First-principles data

formula  space group  case  method  result
Cs20As4TeS15F8  Cm  -  HSEsol  E_f -1.5 eV per atom
L11 PtCu  R-3m, rhombohedral  -  r2SCAN  bulk modulus B_0 219 GPa
B2Po2O7  C2/m, monoclinic  -  PBEsol  volumetric mass density 7.37 g cm⁻³; energy above the convex hull of competing phases 143 meV per atom
CaMgMo6Se8  P-1  -  r2SCAN  average volume per atom 22 Å³ per atom
BiGaO3  Cmc21  (110) surface  r2SCAN  surface energy γ 0.6 J/m2
NaSn2(PO4)3  R-3, rhombohedral  -  r2SCAN  volumetric mass density 3.80 g cm⁻³; energy above the convex hull of competing phases -33 meV per atom; atomization energy per atom 5.15 eV per atom
La2Rh2Au  Cmmm, orthorhombic  -  r2SCAN  modulus of elasticity in shear 17 GPa; modulus of elasticity 47 GPa
cesium monosilicide  C2/c, monoclinic  -  r2SCAN+rVV10  net spin moment 0.0 Bohr magnetons per atom